Calculated properties

With r2SCAN+D3(BJ), we obtain for C₈H₁₀ [#14] (remark: doubtful) an orientationally averaged effective hole mass (harmonic average) of 5.726 m_0.
Calculations on Ni₄In₃Sn₃ [#13] with r²SCAN yield a formation enthalpy of -0.12 eV atom⁻¹.
Calculations on N [#15] (pressure: 6 GPa) with GLLB-SC (remark: doubtful: the differences between the cells may be largely numerical noise or rounding) yield a me* of 1.42 m_0.
With PET-MAD-S 1.6 (machine-learned potential), we obtain for Pd₅SnPb [#123] (-0.5% [001] uniaxial strain) a volume per atom of 18.0 Å3/atom.
Calculations on Ta₃MoN₂ [#156] (-1.5% isotropic strain within the (0001) plane) with HSE yield a calculated band gap of 0.00 eV.
Calculations on Hf₂Ga₃ [#2] with r²SCAN yield a mass density of 10.53 g cm⁻³, an average nearest-neighbor distance ⟨dNN⟩ of 2.729 Å, a unit-cell parameter a of 3.736 Å, a b-axis lattice constant of 5.218 Å, a length of lattice vector c of 5.284 Å and an average distance from the Hf site to its 9 nearest neighbors of 2.924 Å.
Calculations on S [#14] (-3.6% (100) biaxial strain, out-of-plane dimension fixed) with HSE03 yield a calculated lowest direct bandgap of 3.017 eV.
Calculations on ThSnTe₃ [#11] with MS1 yield a formation enthalpy of -0.82 eV atom⁻¹.
With r2SCAN0, we obtain for Ag₂CdSiSe₃Te [#8] (pressure: 0.5 GPa) a calculated band gap of 2.09 eV.
Calculations on AlBN₂ [#156] with PET-MAD-S 1.6 (machine-learned potential) yield a volume per atom of 8.2 Å3/atom.
With rVV10, we obtain for YHCl2 [P63/mmc] (+1% uniaxial strain along [1-100]) an orientationally averaged effective hole mass (harmonic average) of 1.535 m_0, a strain energy Es of 0.610 meV/atom and an axial stress under uniaxial loading (tensile positive) of 0.987 GPa.
Calculations on TaMo₂Te₆ [#187] with vdW-DF3-opt1 yield a mean density of states in a window of roughly ±0.2 eV centred on EF of 0.371 states/eV per atom.